ordered RuCl0.5Br2.5 [#38] by DFT (LDA) -> N(E) within ~0.4 eV of EF 0.613 states/eV per atom
ordered Sn0.125Ge0.625Si0.25 [#156], B_Si defect (site 2 of 2), 1 out of 8 by DFT-PBEsol (remark: doubtful) -> N(E) within ~0.4 eV of EF 0.088 states/eV per atom
TaSiC2 [#156], Nb_Ta defect (site 1 of 2), 1 out of 8 by DFT-PBE -> N(E) within ~0.4 eV of EF 0.258 states/eV per atom
FePd6Au [#123], Zn_Au defect, 1 out of 4 by DFT-PBE -> N(E) within ~0.4 eV of EF 0.942 states/eV per atom, spin polarization near the Fermi level -27.71 %, total magnetic moment per cell 18.6 Bohr magnetons, maximum site-projected spin moment 3.284 Bohr magnetons